crystal	system	theory	remark	θ_sat, until sites run out or further molecules gain over 2.0 eV less than the first [molecules per nm²]
bare Mo(110)	inhibitor layer of N,N-dimethylaniline (bound by PhNMe2 → C8H10N* + ½ H2), 1.54 nm² cell	rev-vdW-DF2//r²SCAN+rVV10	r2SCAN+rVV10 missed its lab check on layers' densities and losses	2.0